Simulation summary

1. C-type La2O3: HSE06 calculated band gap Eg 4.95 eV [expt.: La2O3 (C-form, Ia-3): optical gap = 5.6 eV (film, onset of strong absorption, UV absorption edge)]
2. AgF (space group Pm-3m): r2SCAN calculated band gap Eg 0.00 eV [expt.: AgF (phase not stated): band gap = 2.8 eV (single crystal, indirect)]
3. GeO4Zr (space group I4_1/a): DD-RSH-CAM with spin-orbit coupling calculated band gap Eg 6.96 eV
4. BaTe3Zr (space group Pnma), start: r²SCAN: GW (G0W0 from r2SCAN) calculated band gap Eg 0.17 eV